First-principles data

Q: What does HISS + one-dimensional multiphonon theory with HSE06 coupling give for Cr on Ga's site in beta-Ga2O3 (C2/m) (on the Ga site with 6 O neighbours at a mean 2.00 Å, net spin 2 μB at charge +1 and 3 μB at charge 0) (remark: the host also self-traps holes; such values missed their lab check badly, and real capture can be far faster)?
A: The σp(T = 300 K) for direct multiphonon capture of a hole at a defect of charge 0 is 5.5e-16 cm².

Q: What does PBEsol + non-self-consistent spin-orbit coupling on rescaled r2SCAN geometries give for a freestanding 1.15 nm thick membrane with (100) surface orientation, made of NZr (No. 225) (5 atomic layers, 300 K, current along [001]) (remark: not checked against measurements)?
A: The width-normalized ballistic conductance is 14.1 G₀/nm, the area-normalized ballistic conductance is 0.960 ×10¹⁵ S/m², the conductance per unit cross section relative to bulk in the ballistic limit is 0.912 and the ratio of electrical conductivity to that of the bulk for a common constant relaxation time is 0.798.

Q: What does rev-vdW-DF2 give for the reaction MoCp(CO)* → Mo(CO)* + (Cp)* on Mo(321) (remark: this method missed its lab check; the barrier may be far too high, as the path may not begin at the reactant's lowest pose; DFT didn't follow the whole path)?
A: The transition-state energy relative to the adsorbed reactant is 0.86 eV.

Task: estimate the RPBE//r2SCAN+rVV10 result for the ligand transfer O* + SO2Cl2 → O-SO2Cl* + Cl*, which hands Cl to a top Mo atom (originally bonded to 6 O) on clean (010)-oriented α-MoO3 slab (1.29 nm² cell) (remark: not checked against measurements; a lower path may exist; the slab may be too thin).
Answer: activation energy from the adsorbed state 2.89 eV, energy of the transition state relative to the isolated reactants 3.23 eV, Ea,rev 1.58 eV and overall barrier height, max(Ej − Ei) for state j after state i 3.23 eV

Q: What does LAK give for LaPd5 (No. 191) (r2SCAN structure)?
A: The ρλ along the a axis at constant λ is 14.7 ×10⁻¹⁶ Ω m², the c-axis ρ₀λ figure of merit in the constant-mean-free-path approximation is 8.83 ×10⁻¹⁶ Ω m² and the ρ0λ from the directionally averaged conductivity in the constant-mean-free-path approximation is 12.0 ×10⁻¹⁶ Ω m².

Task: estimate the RPBE on rescaled r2SCAN geometries result for one F atom captured by the Si monovacancy in Si2Ta (No. 180) (remark: not checked against measurements).
Answer: log10 of the vacancy concentration per host atom required to trap 50% of the F at 100 °C -36.1, log10 of the vacancy concentration per host atom required to trap 50% of the F at 400 °C -20.2 and log10 of the vacancy concentration per host atom required to trap 50% of the F at 800 °C -12.7

Q: What does rev-vdW-DF2 give for GaEt3 adsorbed on bare cubic TaN(100), distorted (coverage 0.65 per nm², intact) (remark: the same calculation in r2SCAN+rVV10 missed its lab check; the thin slab distorts; the surface is metastable, as it has a lower form)?
A: The adsorption energy (negative if bound) is -1.46 eV.

Task: estimate the r2SCAN meta-GGA result for the Ge_Al defect in wurtzite AlN (net spin 1 μB at charge 0 and 0 μB at charge -1) (remark: one charge is never the lowest (negative U); one vibration describes it poorly; such values missed their lab check).
Answer: electron–phonon coupling strength (Huang–Rhys factor) in charge state 0, from the geometry of charge state -1 33, 1D effective phonon energy ħΩ, charge 0, 0/-1 CCD 37 meV, electron–phonon coupling strength (Huang–Rhys factor) in charge state -1, from the geometry of charge state 0 28, 1D effective phonon energy ħΩ, charge -1, 0/-1 CCD 53 meV and photoluminescence linewidth at 0 K for recombination of a valence-band hole with the defect in charge state -1 0.50 eV

Q: What does r2SCAN-D4//ωB97X-D3(BJ) give for gaseous OsCp (name: (cyclopentadienyl)osmium) (remark: a structure keeps a stray imaginary mode)?
A: The vertical ionization energy is 6.21 eV.

Q: What does RPBE on rev-vdW-DF2 geometries give for Sb (single atom) / free-standing pristine 1L 1H-NbS2 (remark: not checked against measurements)?
A: The out-of-plane migration barrier through the layer from the landing site is 5.27 eV.

Q: What does r2SCAN-D4//PBE0-D3(BJ) give for the gas-phase reaction Al(iBu)3 → Al(iBu)2 + iBu (remark: not checked against measurements)?
A: The reaction enthalpy for bond cleavage at 298 K is 301.8 kJ mol⁻¹.

Q: What does binary-encounter-Bethe (BEB) theory on Hartree-Fock orbitals with an ωB97M-V threshold give for gaseous V(NEtMe)2 (name: bis(ethylmethylamido)vanadium) (remark: not checked against measurements; Hartree-Fock's electronic state may differ from DFT's)?
A: The total EI cross section (8 eV) is 0.253 Å², the total EI cross section (10 eV) is 0.938 Å², the total EI cross section (12 eV) is 1.90 Å², the total EI cross section (15 eV) is 3.98 Å², the total EI cross section (20 eV) is 9.04 Å² and the total EI cross section (30 eV) is 16.7 Å².

Q: What does r2SCAN meta-GGA give for a Zn atom (bonded to 4 O at 1.87 to 2.13 Å) in InGaZnO4 with an amorphous structure (defect-free, quenched sample 8) (remark: such values missed their lab check; a learned potential made the glass)?
A: The electric quadrupole interaction constant C_Q(⁶⁷Zn) is 29.1 MHz and the quadrupole asymmetry parameter η is 0.77.

Task: estimate the r2SCAN+rVV10 result for the band of the O-H stretch of hydrogen-bonded OH bonded to Si (one mode per cell) at the reacting site after the step O-H* + O-MoCl4* → (O)2MoCl3* + HCl (earlier: MoCl5 binds at O-H and loses Cl as HCl) on amorphous SiO2 with 4.1 OH per nm² (1.5 nm² cell) (remark: such values missed their lab check in r2SCAN+rVV10; one small patch, and a learned potential made the glass; the product may have lower forms; rough for a hydrogen-bonded group).
Answer: band position with Morse anharmonic correction 3270 cm⁻¹

Task: estimate the r2SCAN+rVV10 result for a free-standing fluorite (Fm-3m) CeO2(110) slab with 8 cation layers (at -2% biaxial strain, bare) (remark: not checked against measurements; the k-mesh can miss a band edge).
Answer: E_vac − E_VBM averaged over both surfaces 5.01 eV, χ (mean of both faces) 3.18 eV and theoretical electronic band gap (counting any surface states) 1.82 eV

Task: estimate the scalar-relativistic r2SCAN result for an isolated pair of neutral Br and Hf atoms (lowest electronic state found, head-on collision, by centre-of-mass energy) (remark: not checked against measurements; lacks spin-orbit coupling, which matters here).
Answer: distance of closest approach at 1 eV 1.851 Å, distance of closest approach at 3 eV 1.788 Å, distance of closest approach at 10 eV 1.644 Å, distance of closest approach at 30 eV 1.438 Å and distance of closest approach at 100 eV 1.161 Å

Q: What does PBE0-D3(BJ)/SMD//B3LYP-D4 give for the reaction CH3C(O)OOH + SiH(OH)2(SiH3) → CH3COOH + Si(OH)3(SiH3) in aqueous solution (undissociated molecules at 1 mol/L in pure water, no explicit solvent) (remark: checked against only a few measurements)?
A: The reaction free energy at 25 °C is -443.6 kJ mol⁻¹.

Q: What does rev-vdW-DF2 give for B on S's site in free-standing monolayer 2H-WS2 (remark: not checked against measurements)?
A: The formation energy when neutral (from α-B and α-S) is 4.09 eV.

Task: estimate the HISS result for an O vacancy near the interface of amorphous SiO2 on amorphous InGaZnO4 (3.1 Å into the amorphous InGaZnO4 from interface 2, total charge +2, reaction: H in the O vacancy + H on a nearby anion → the vacancy + H2) (remark: one path at one site in one model; the H2 is bound to the site; the end is hardly a minimum; the reactants have a lower arrangement; not checked against measurements).
Answer: reaction energy, ΔE 1.16 eV

Task: estimate the ωB97M-V/C-PCM//B3LYP-D4 result for aqueous-phase scission of the germanium–silicon bond in Ge(SiH3)2F-SiH3 (a molecular model for SiGe) by the F⁻ ion (3 further explicit waters, etchant at 1 mol/L, an alternative to the lowest path found, associative path) (remark: this method missed its lab check; rough, as a constrained structure stands in for a saddle; ωB97M-V's barriers for Ge and SiGe are far above those from measured etch rates).
Answer: activation free energy at 25 °C (largest rise from the reactants or any earlier minimum) 140.4 kJ mol⁻¹

Task: estimate the HSE06 on r2SCAN geometries result for N-site As at a c-type TSD in GaN (No. 186) (Burgers vector [0001], line along [0001], lowest core structure found, one defect per 10.4 Å of line) (remark: the same calculation in r2SCAN missed its lab check in Si).
Answer: Eb to the dislocation (Eb > 0 attractive), EF at midgap, q_core = +2, q_bulk = 0 3.50 eV, defect–dislocation binding energy for q = +1, positive for attraction 4.73 eV and defect–dislocation binding energy for q = 0, positive for attraction 3.21 eV

Q: What does scalar-relativistic ωB97M-V give for a neutral C atom interacting with a neutral Pb atom in vacuum (lowest electronic state found, relative to the separate atoms) (remark: not checked against measurements; lacks spin-orbit coupling, which matters here)?
A: The V(r = 0.8 Å) is 158.5 eV, the V(r = 0.9 Å) is 97.35 eV, the V(r = 1 Å) is 60.53 eV, the V(r = 1.1 Å) is 37.56 eV, the V(r = 1.2 Å) is 22.89 eV and the V(r = 1.3 Å) is 13.43 eV.

Task: estimate the scalar-relativistic ωB97M-V result for a neutral Si atom interacting with a neutral P atom in vacuum (lowest electronic state found, classical scattering by the repulsive part of the potential, by centre-of-mass energy) (remark: not checked against measurements).
Answer: cross section for momentum transfer at an energy of 100 eV 2.88 Å², cross section for momentum transfer at an energy of 300 eV 1.52 Å², cross section for momentum transfer at an energy of 1000 eV 0.702 Å² and cross section for momentum transfer at an energy of 3000 eV 0.282 Å²

Task: estimate the RPBE on r2SCAN+rVV10 geometries result for one In atom on defect-free freestanding single-layer GaSe (remark: not checked against measurements).
Answer: out-of-plane migration barrier through the layer from the landing site 2.66 eV